We ran r2SCAN, corrected for spin-orbit coupling on CaMg2Bi2 (P-3m1) and found that its formation energy is -0.67 eV per atom.